DFT results

According to r²SCAN, the Fe6AlGe(100) surface (space group #123) (outermost layer Fe2AlGe, subsurface 4 Fe) has a vacuum work function of 4.56 eV.

According to r²SCAN+rVV10, the Ga4BiAs3(011) surface (space group #38) (outermost layer BiAs, subsurface 2 Ga) has a vacuum work function of 5.60 eV.

At the r²SCAN level, the YbNi4Au(110) surface (space group #216) (outermost layer 2 Ni, subsurface YbNi2Au) shows a vacuum work function of 4.09 eV.

According to r²SCAN, the ZrMn4Al(100) surface (space group #216) (outermost layer half a plane of Mn, subsurface Al) has a vacuum work function of 3.91 eV.

According to r²SCAN, the (11-20) surface of NiAs-type PtBi (space group P63/mmc) (ending in PtBi over PtBi) has a vacuum work function of 4.37 eV.

According to r²SCAN, the YRh3C(110) surface (space group #221) (outermost layer 2 Rh, subsurface YRhC) has a vacuum work function of 4.01 eV.

At the r²SCAN level, the LaIrGe2(010) surface (space group #63) (outermost layer Ge, subsurface La) shows a vacuum work function of 4.42 eV.

At the r²SCAN level, the double perovskite Sr2NiReO6(110) surface (outermost layer O, subsurface NiReO2) shows a vacuum work function of 4.39 eV.

At the r²SCAN level, the dinickel silicide(11-21) surface (space group #189) (outermost layer 2 Si, subsurface 2 Ni) shows a vacuum work function of 5.04 eV. Experimentally, Ni2Si (Pnma) has a work function of 4.94 eV.

According to r²SCAN, the MgZn2-type ScRe2(10-10) surface (outermost layer Sc2Re, subsurface 2 Re) has a vacuum work function of 3.73 eV.

According to r²SCAN, the SrZn5(10-10) surface (space group #191) (outermost layer Zn, subsurface 2 Zn) has a vacuum work function of 4.13 eV.

According to r²SCAN, the ZrCo3B2(01-12) surface (space group #166) (outermost layer Zr, subsurface CoB2) has a vacuum work function of 4.18 eV.